Computed values

crystal	space group	case	method	remark	result
amorphous Al2O3 on amorphous In3GaZn2O8	-	added F atom (bonded to 3 In at 2.20 to 2.27 Å; 6.8 Å into the amorphous In3GaZn2O8 from the other interface) at an O vacancy with added 2 F (charge 0; 6.6 Å into the amorphous In3GaZn2O8 from the interface) in a stack	PBEsol ΔSCF on HSE06 geometries	atoms' shifts narrowly missed their lab check; one small model of the interface; includes a wider rearrangement of the stack	F 1s core-electron binding energy (CEBE) relative to E_v of amorphous In3GaZn2O8, after one-point calibration to experiment 683.30 eV
interstitial H near the interface of amorphous HfO2 on monolayer WS2	-	0.4 Å into the monolayer WS2 from interface 1, bonded to 1 O at charge +1, bonded to 1 Hf at charge -1	HISS	one site in one model; shallow levels aren't counted	energetically favored charge state across the whole bandgap of monolayer (ML) WS2 1 e
the aqueous cleavage of the Si-N bond of Si(NHSiH3)(OH)2-NHSiH3 (a cluster model of silicon nitride) by HO2⁻ (keeping its O-O bond)	-	3 further explicit waters, etchant at 1 mol/L, associative path	LC-ωPBE-D3(BJ)/SMD//B3LYP-D4	this method missed its lab check; the change with temperature is unreliable; ωB97M-V's Si-N barriers are far below those from measured etch rates	log10(k_Eyring/s⁻¹) per bond at 80 °C with 1 mol/L etchant 3.4
decomposition of SiH3CH3* to CH3* + SiH3* on PF3-covered Ni/Si-terminated NiSi(111) at 2.6 PF3/nm²	-	1.16 nm² surface supercell	r2SCAN+rVV10//rev-vdW-DF2	not checked against measurements	reaction energy at infinite separation of the adsorbed species -1.51 eV
an As dangling bond (backed by two Ga and one Al) near the interface of Al2O3 on As-terminated GaAs(001)	-	1.0 Å into the GaAs from interface 2, the lower As-terminated (001) face of GaAs against Al2O3, total charge -1, reaction: As-H + H in a bond of the channel → bare As + H2	r2SCAN + transition-state theory with a kT/h prefactor	one path at one site in one model; a route with other bond changes is lower; the bonds that change differ from those named; not checked against measurements	log10 k_f (k_f in s⁻¹, ZPE-corrected) at 125 °C 1.4; log10 k_f (k_f in s⁻¹, ZPE-corrected) at 400 °C 6.3; base-10 logarithm of the reverse rate constant (s⁻¹) including zero-point energy at 125 °C 0.2; base-10 logarithm of the reverse rate constant (s⁻¹) including zero-point energy at 400 °C 5.6
Mg,Mo co-doped antipolar orthorhombic Pbca HfO2 with 3.12% Mg and 3.12% Mo on the cation sites	-	fully relaxed, single Hf30MgMoO64 SQS	r2SCAN meta-GGA	not checked against measurements	ΔE vs. Pca2_1 -14.8 meV per formula unit
a parallel bilayer of GaSe-type AlS on GaS sliding from AbbA BccB to AbbA CaaC stacking	-	sites lettered from the bottom, anions in capitals, strained to a common lattice	r2SCAN+rVV10	not checked against measurements	sliding barrier (out of AbbA CaaC stacking) 12.21 meV per unit cell; sliding barrier per area (out of AbbA CaaC stacking) 1.108 meV/Å²; sliding barrier (out of AbbA BccB stacking) 12.17 meV per unit cell
CH3OH* → CH3O* + H* on Mo(110) already carrying 6.2 × 10¹⁴ I adatoms/cm²	-	1.12 nm² surface supercell	optB88-vdW//rev-vdW-DF2	the same calculation in rev-vdW-DF2 missed its lab check on clean surfaces' barriers; any barrier to entering the layer is left out	E_TS relative to the gas-phase reactant -0.16 eV
TiF3(OH)2²⁻ ion in water solution	-	trigonal-bipyramidal geometry, spin doublet	B3LYP-D4/C-PCM with no outer waters	-	highest normal-mode frequency (harmonic) 3789 cm-1
decomposition of surface-bound IrF6 to surface-bound IrF5 and F on Si-terminated IrSi(011) (b < a < c) bearing an Ir precoverage of 19.1 per nm²	-	1.57 nm² surface supercell	optB88-vdW//rev-vdW-DF2	the same calculation in rev-vdW-DF2 missed its lab check on clean surfaces' barriers; the surface itself rearranges	activation barrier relative to the adsorbed reactant 0.03 eV; E_TS relative to the gas-phase reactant -2.54 eV
one indium atom incorporated substitutionally on the titanium sublattice 1.3 Å beneath the C49-TiSi2(021) surface terminated by silicon	-	axes a < c < b, In shifts off its nominal site	BEEF-vdW on rescaled rev-vdW-DF2 geometries	the same calculation in rev-vdW-DF2 missed its lab check on pure metals; the real surface would probably be partly covered by its own adatoms	formation energy of substitutional In at the Ti site relative to InH3(g) − 3/2 H2(g) and Ti(s) 0.38 eV
4H-SiC	P63mc	Al on Si's site next to interstitial C, 4H polytype, charge +3, on the Si site with 4 C at 1.88 to 1.89 Å, atom: Al with 5 C at 1.87 to 2.13 Å and 2 Si at 2.49 Å, part of the defect	PBEsol ΔSCF on r2SCAN geometries	such values missed their lab check, which had only other elements	Al 2p core-level shift with respect to Al_Si in the -1 charge state 2.73 eV